Task: estimate the r2SCAN+rVV10 result for amorphous Zr85Ta9Si6 oxide (remark: a learned potential made the glass; this method failed its lab check; its conductivities tend to be low).
Answer: Allen-Feldman thermal conductivity at 300 K 0.994 W/(m K) and thermal diffusivity at 300 K 0.398 mm²/s

Q: What does r2SCAN+rVV10 give for As35Sb12Te53 glass (remark: a learned potential made the glass; this method failed its lab check; its conductivities tend to be low)?
A: The Allen-Feldman thermal conductivity at 300 K is 0.137 W/(m K) and the thermal diffusivity at 300 K is 0.112 mm²/s.

Q: What does r2SCAN+rVV10 give for amorphous Ti72Ta21Lu7 oxide (remark: a learned potential made the glass; this method failed its lab check; its conductivities tend to be low)?
A: The Allen-Feldman thermal conductivity at 300 K is 0.973 W/(m K) and the thermal diffusivity at 300 K is 0.386 mm²/s.

Q: What does r2SCAN+rVV10 give for Ge25Se46S29 glass (remark: a learned potential made the glass; this method failed its lab check; its conductivities tend to be low)?
A: The Allen-Feldman thermal conductivity at 300 K is 0.139 W/(m K) and the thermal diffusivity at 300 K is 0.110 mm²/s.

Q: What does r2SCAN+rVV10 give for 71.7Al2O3-17B2O3-11.3SiO2 glass (mol%) (remark: a learned potential made the glass; this method failed its lab check; its conductivities tend to be low)?
A: The Allen-Feldman thermal conductivity at 300 K is 1.31 W/(m K) and the thermal diffusivity at 300 K is 0.551 mm²/s.

Task: estimate the r2SCAN+rVV10 result for 88HfO2-12SiO2 glass (mol%) (remark: a learned potential made the glass; this method failed its lab check; its conductivities tend to be low).
Answer: Allen-Feldman thermal conductivity at 300 K 0.803 W/(m K) and thermal diffusivity at 300 K 0.322 mm²/s

Task: estimate the r2SCAN+rVV10 result for 57.5TiO2-14.9La2O3-27.6SiO2 glass (mol%) (remark: a learned potential made the glass; this method failed its lab check; its conductivities tend to be low).
Answer: Allen-Feldman thermal conductivity at 300 K 0.834 W/(m K) and thermal diffusivity at 300 K 0.366 mm²/s

Q: What does r2SCAN+rVV10 give for amorphous As43Se57 (remark: a learned potential made the glass; this method failed its lab check; its conductivities tend to be low)?
A: The Allen-Feldman thermal conductivity at 300 K is 0.155 W/(m K) and the thermal diffusivity at 300 K is 0.114 mm²/s.

Task: estimate the r2SCAN+rVV10 result for SiO1.634N0.244 glass (remark: a learned potential made the glass; this method failed its lab check; its conductivities tend to be low).
Answer: Allen-Feldman thermal conductivity at 300 K 0.996 W/(m K) and thermal diffusivity at 300 K 0.578 mm²/s

Task: estimate the r2SCAN+rVV10 result for 73.8GeO2-2.6La2O3-23.6TeO2 glass (mol%) (remark: a learned potential made the glass; this method failed its lab check; its conductivities tend to be low).
Answer: Allen-Feldman thermal conductivity at 300 K 0.549 W/(m K) and thermal diffusivity at 300 K 0.270 mm²/s

Q: What does r2SCAN+rVV10 give for a-Hf25.7Y12.6O44.4N17.3 (remark: a learned potential made the glass; this method failed its lab check; its conductivities tend to be low)?
A: The Allen-Feldman thermal conductivity at 300 K is 0.799 W/(m K) and the thermal diffusivity at 300 K is 0.338 mm²/s.

Q: What does r2SCAN+rVV10 give for amorphous Si70Sr24Al6 oxynitride with 68% N (remark: a learned potential made the glass; this method failed its lab check; its conductivities tend to be low)?
A: The Allen-Feldman thermal conductivity at 300 K is 0.835 W/(m K) and the thermal diffusivity at 300 K is 0.434 mm²/s.